{"compound": "gas-phase dissociative ionization e⁻ + GeMe3(SiH3) → GeMe3 + SiH3⁺ + 2 e⁻", "method": "CCSD(T)//ωB97X-D3(BJ)", "remark": "not checked against measurements", "0 K thermochemical limit for the reaction [eV]": 11.27}
{"compound": "the gas-phase ion-pair formation e⁻ + CoH(CO)3 → Co(CO)3⁺ + H⁻ + e⁻", "method": "ωB97M-V//ωB97X-D3(BJ)", "remark": "not checked against measurements; unsure, as CCSD(T) disagrees", "0 K thermochemical limit for the reaction [eV]": 8.32}
{"compound": "the gas-phase dissociative ionization e⁻ + n-Si4H10 → SiH3SiHSiH2SiH3⁺ + H + 2 e⁻", "system": "parent molecule: tetrasilane", "method": "CCSD(T)//ωB97X-D3(BJ)", "remark": "not checked against measurements", "0 K thermochemical limit for the reaction [eV]": 10.37}
{"compound": "dissociative electron attachment to gas-phase C2H5F yielding CH3CHF⁻ + H", "system": "parent molecule: fluoroethane", "method": "B2GP-PLYP-D3(BJ)//ωB97X-D3(BJ)", "remark": "not checked against measurements", "0 K thermochemical limit for the reaction [eV]": 4.14}
{"compound": "the gas-phase dissociative ionization e⁻ + MgCp(SMe) → MgCp⁺ + SMe + 2 e⁻", "method": "r2SCAN-D4//ωB97X-D3(BJ)", "remark": "not checked against measurements", "0 K thermochemical limit for the reaction [eV]": 9.74}
{"compound": "the gas-phase dissociative ionization e⁻ + TiCpF3 → TiF3 + Cp⁺ + 2 e⁻", "method": "B2GP-PLYP-D3(BJ)//ωB97X-D3(BJ)", "remark": "not checked against measurements", "0 K thermochemical limit for the reaction [eV]": 11.46}
{"compound": "dissociative electron capture by gaseous PI3 to give PI2 + I⁻", "method": "ωB97M-V//ωB97X-D3(BJ)", "remark": "not checked against measurements", "0 K thermochemical limit for the reaction [eV]": -1.12}
{"compound": "electron-impact ion-pair formation from gas-phase RhI3 giving rearranged RhI2⁺ and I⁻", "method": "B2GP-PLYP-D3(BJ)//ωB97X-D3(BJ)", "remark": "not checked against measurements; a ground state's spin is unsure", "0 K thermochemical limit for the reaction [eV]": 7.95}
{"compound": "gas-phase dissociative ionization e⁻ + MoO2Cl(OEt) → MoO2Cl⁺ + OEt + 2 e⁻", "method": "CCSD(T)//ωB97X-D3(BJ)", "remark": "not checked against measurements; some of this molecule's thresholds have a large triples correction; a structure keeps a stray imaginary mode", "0 K thermochemical limit for the reaction [eV]": 13.57}
{"compound": "the gas-phase ion-pair formation e⁻ + TiF2Cl → TiF2⁺ + Cl⁻ + e⁻", "method": "ωB97M-V//ωB97X-D3(BJ)", "remark": "not checked against measurements", "0 K thermochemical limit for the reaction [eV]": 9.01}
{"compound": "gas-phase dissociative electron attachment e⁻ + SiCl2(NHMe2) → SiCl(NHMe2)⁻ (as loosely held pieces) + Cl", "method": "ωB97M-V//ωB97X-D3(BJ)", "remark": "not checked against measurements", "0 K thermochemical limit for the reaction [eV]": 4.25}
{"compound": "reaction CoCl2(NH2)(g) + e⁻ → CoCl2⁺(g) + NH2(g) + 2e⁻", "method": "r2SCAN-D4//ωB97X-D3(BJ)", "remark": "not checked against measurements", "0 K thermochemical limit for the reaction [eV]": 11.89}
{"compound": "gas-phase dissociative ionization e⁻ + BF3(NHMe2) → BF3⁺ + HNMe2 + 2 e⁻", "method": "PBE0-D3(BJ)//ωB97X-D3(BJ)", "remark": "not checked against measurements", "0 K thermochemical limit for the reaction [eV]": 16.24}
{"compound": "dissociative electron attachment to gas-phase WCl(OH) yielding W(OH)⁻ + Cl", "method": "CCSD(T)//ωB97X-D3(BJ)", "remark": "not checked against measurements; a ground state's spin is unsure", "0 K thermochemical limit for the reaction [eV]": 3.85}
{"compound": "dissociative electron capture by PbCl yielding Pb⁻ + Cl in the gas phase", "method": "B2GP-PLYP-D3(BJ)//ωB97X-D3(BJ)", "remark": "not checked against measurements", "0 K thermochemical limit for the reaction [eV]": 2.85}
{"compound": "gas-phase dissociative electron attachment e⁻ + i-Si4H10 → SiH(SiH3)2⁻ + SiH3", "method": "PBE0-D3(BJ)//ωB97X-D3(BJ)", "remark": "not checked against measurements", "0 K thermochemical limit for the reaction [eV]": 0.98}
{"compound": "dissociative ionization of gaseous MoO2HCl into MoO2H + Cl⁺ + 2 e⁻ by electron impact", "method": "ωB97M-V//ωB97X-D3(BJ)", "remark": "not checked against measurements", "0 K thermochemical limit for the reaction [eV]": 17.41}
{"compound": "Br-atom loss on electron ionization of gaseous BFBr2 (products: BFBr⁺ + Br + 2 e⁻)", "method": "B2GP-PLYP-D3(BJ)//ωB97X-D3(BJ)", "remark": "not checked against measurements", "0 K thermochemical limit for the reaction [eV]": 11.91}
{"compound": "the gas-phase dissociative ionization e⁻ + InF(NH2) → In(NH2) + F⁺ + 2 e⁻", "method": "B2GP-PLYP-D3(BJ)//ωB97X-D3(BJ)", "remark": "not checked against measurements", "0 K thermochemical limit for the reaction [eV]": 20.41}
{"compound": "electron-induced dipolar dissociation of gaseous InFI2 into F⁻ and InI2⁺", "method": "r2SCAN-D4//ωB97X-D3(BJ)", "remark": "not checked against measurements", "0 K thermochemical limit for the reaction [eV]": 8.60}
{"compound": "reaction Fe(CO)4(NH3)(g) + e⁻ → Fe(CO)4⁺(g) + NH3(g) + 2e⁻", "method": "PBE0-D3(BJ)//ωB97X-D3(BJ)", "remark": "not checked against measurements; the double hybrid and the other functionals disagree; a ground state's spin is unsure", "0 K thermochemical limit for the reaction [eV]": 8.21}
{"compound": "dissociative ionization of gaseous SnH2Cl2 into SnH2Cl + Cl⁺ + 2 e⁻ by electron impact", "method": "r2SCAN-D4//ωB97X-D3(BJ)", "remark": "not checked against measurements", "0 K thermochemical limit for the reaction [eV]": 16.87}
{"compound": "the gas-phase dissociative ionization e⁻ + InH(NH2)2 → InH(NH2) + NH2⁺ + 2 e⁻", "method": "CCSD(T)//ωB97X-D3(BJ)", "remark": "not checked against measurements", "0 K thermochemical limit for the reaction [eV]": 14.33}
{"compound": "gas-phase dissociative ionization e⁻ + nPrCOOH → CH3CH2CHC(O)OH⁺ (rearranged) + H + 2 e⁻", "system": "parent molecule: butyric acid", "method": "r2SCAN-D4//ωB97X-D3(BJ)", "0 K thermochemical limit for the reaction [eV]": 10.44}